## (110)-oriented MnFe surface [P4/mmm, no. 123], 6.9 Å thick
PBEsol results
remark: doubtful
WF: 4.86 eV

## rock-salt TiC [Fm-3m], (110) surface, 9.2 Å film
LDA results
WF: 4.11 eV
expt.: work function = 3.7 eV ((110) face)

## W2TaMoSe8, sheet
PBE results
WF: 5.32 eV

## AuCu2Sn [Ama2], (100) surface, 8.7 Å film
PBE+rVV10L results
WF: 4.56 eV

## TiTa2Si6 [C222], (001) surface, 13.1 Å film
PBE results
WF: 3.95 eV

## (100)-oriented Ti₃CN₂ surface [C2/m, no. 12], 9.0 Å thick
LDA results
WF: 3.91 eV

## hcp Cd [P63/mmc], (10-11) surface, 14.3 Å film
PBE results
remark: doubtful: the cells may differ in a second way, such as a distortion that only some of them made, so their differences needn't come from the stated change
WF: 3.86 eV
expt.: Cd (hcp, P63/mmc): work function = 4.01 eV (photoelectric)

## (101)-oriented W₂B surface [I4/mcm, no. 140], 9.0 Å thick
LDA results
WF: 4.38 eV

## NbSi2, (0001) film, about 13 Å thick, with Hf for the outermost Nb
PBE results
WF: 3.54 eV

## (10-10)-oriented AgAl surface [P-3m1, no. 164], 5.1 Å thick
r2SCAN results
WF: 4.44 eV

## (010)-oriented MnP-type CrP surface, 7.5 Å thick
PBEsol results
remark: doubtful
WF: 4.59 eV

## TiVSi4 [F222], (110) surface, 8.1 Å film
PBEsol results
WF: 4.19 eV